Calculated properties

Compound & Symmetry & System & Functional & Result \\
\hline
Ir3CuZn4 & Fmmm & - & SCAN+rVV10 & density of states within about 0.4 eV of the Fermi level 0.428 states/eV per atom \\
SnAg$_2$BaSe$_4$ & I$\bar{4}$2m, #121 & - & DFT-PBEsol & density of states within about 0.4 eV of the Fermi level 0.052 states/eV per atom \\
Ti2Pt3S3Se7 & P3m1 & - & vdW-DF-cx & density of states within about 0.4 eV of the Fermi level 0.273 states/eV per atom \\
Sn$_3$VSe$_8$ & P$\bar{3}$m1, #164 & - & rMGGAC & density of states within about 0.4 eV of the Fermi level 0.272 states/eV per atom; spin polarisation near the Fermi level 79.16 %; largest spin moment on one atom 1.704 μB \\
SnSi6C2Ge5 & R3m & - & DFT-r2SCAN & density of states within about 0.4 eV of the Fermi level 0.056 states/eV per atom \\
TiCo$_6$Si$_4$ & P$\bar{6}$m2, #187 & - & TASK & density of states within about 0.4 eV of the Fermi level 0.656 states/eV per atom \\
NiPtFe$_6$ & P4/mmm, #123 & P4/mmm order with 67% unlike pairs & DFT-r2SCAN & density of states within about 0.4 eV of the Fermi level 0.700 states/eV per atom; spin polarisation near the Fermi level -62.16 %; largest spin moment on one atom 3.025 μB \\
Pd$_2$As & Cmc2$_1$, #36 & -3.6% biaxial strain in the (001) plane & DFT (LDA) & density of states within about 0.4 eV of the Fermi level 0.391 states/eV per atom \\
Sn$_2$Pd$_3$Ni$_5$Sr$_4$Ge$_6$ & Fmm2, #42 & on the lattice of Sr4Pd3Au5Sn2Ge6 & DFT-HSE06 & density of states within about 0.4 eV of the Fermi level 0.433 states/eV per atom \\
Hf$_4$Ca$_3$SrSb$_8$ & R$\bar{3}$m, #166 & at 6 GPa & DFT-PBEsol & density of states within about 0.4 eV of the Fermi level 0.249 states/eV per atom \\
Si8Ge3C3Sn2 & Pm & - & DFT-HSE06 & density of states within about 0.4 eV of the Fermi level 0.065 states/eV per atom \\
La2PtAuGa4Al8 & I4/mmm & - & r²SCAN+rVV10 & density of states within about 0.4 eV of the Fermi level 0.215 states/eV per atom \\